DFT results

K5Br4I (C2/m) / PBEsol (remark: doubtful) / hole conductivity effective mass (directional harmonic mean): 1.523 m₀